Li4C2SO5 (C2) | GGA-PBE (remark: doubtful: it includes the strain energy of another functional's geometry) | mixing enthalpy with respect to C2/c Li2CO3 and C2/c Li2CS3 32.17 meV per atom